Computed values

[LDA] ZnSnO2 (space group I4mm): mean electron effective mass = 0.24 electron masses
[PBEsol] Cu2InAlO4 (space group C2/m), +1% biaxial strain in the (001) plane, other dimensions held: mean electron effective mass = 0.50 electron masses
[r2SCAN] Ba2ZrPbO6 (space group P4/mmm): mean electron effective mass = 0.20 electron masses
[PBEsol] In3Al2As4Sb (space group Cm) (remark: doubtful: the gap is so narrow that the bands may be inverted): mean electron effective mass = 0.03 electron masses
[LAK] LiLaSn2O6 (space group Pmm2): mean electron effective mass = 0.28 electron masses
[PBEsol] HfSiC2 (space group P63mc): mean electron effective mass = 0.31 electron masses
[PBE] 19H-SiC, -1.2% biaxial strain in the (0001) plane: mean electron effective mass = 0.40 electron masses [observed: unstrained SiC (phase not stated): electron mass = 0.6 m_e (mean value)]
[GLLB-SC] ordered Hg0.5Zn0.5S (space group Cm), +0.8% biaxial strain in the (001) plane: mean electron effective mass = 0.12 electron masses
[PBE] LaBiGa2O6 (space group P4/mmm) (remark: doubtful): mean electron effective mass = 0.43 electron masses
[PBEsol] Li2Sr2CTe (space group Pmn21): mean electron effective mass = 0.20 electron masses
[GFN1-xTB (tight binding)] ordered Ge0.5Si0.5C (space group P-4m2), -0.75% biaxial strain in the (001) plane: mean electron effective mass = 0.38 electron masses
[r2SCAN] ordered InP0.8As0.2 (space group I-4m2), +1.5% biaxial strain in the (001) plane: mean electron effective mass = 0.05 electron masses
[PBE] CsInTi2O6 (space group I-42m), at 4 GPa: mean electron effective mass = 0.45 electron masses
[MS2] In3P2As (space group C2221): mean electron effective mass = 0.04 electron masses
[mBJ] ordered PbS0.2Se0.8 (space group Immm), +1.2% uniaxial strain along [001]: mean electron effective mass = 0.19 electron masses
[PBEsol] ScFeO3 (space group R-3) (remark: doubtful): mean electron effective mass = 4.26 electron masses